formula, symmetry, method, nearest neighbours (Nb–O) [Å], nearest neighbours (Mo–O) [Å], nearest neighbours (Ra–O) [Å]
Ra₂NbMoO₆, Fm-3m, r²SCAN+U, 2.01, 2.15, 2.94